First-principles data

r2SCAN run on MnGa2Al (space group P-1, #2) finished: incompressibility = 74 GPa
r2SCAN run on Y2RhSb (space group Pnma, #62) finished: incompressibility = 71 GPa
r2SCAN+U run on Mn2GeWO6 (space group P-1, #2) finished: incompressibility = 163 GPa
r2SCAN run on fluorite-type PtIn2 finished: incompressibility = 108 GPa
r2SCAN run on PbY2ZrO6 (space group R3, #146) finished: incompressibility = 134 GPa
r2SCAN run on Sc2WB6 (space group R-3m) finished: incompressibility = 249 GPa
r2SCAN run on Be15SiB2C6 (space group P-4m2, #115) finished: incompressibility = 194 GPa
r2SCAN+rVV10 run on AgIn2SbTe2 (space group I-4m2) finished: incompressibility = 45 GPa
r2SCAN+U run on FeTiO3 (iron titanium trioxide) (space group Cc, #9) finished: incompressibility = 180 GPa; vs experiment: FeTiO3 (ilmenite, R-3): bulk modulus 170 GPa
r2SCAN run on Be4Ge5As6Po (space group F-43m, #216) finished: incompressibility = 72 GPa
r2SCAN run on Zr3Be4B4 (space group I4/mmm) finished: incompressibility = 173 GPa
r2SCAN run on MoFe3Al6Si2 (space group R-3m, #166) finished: incompressibility = 128 GPa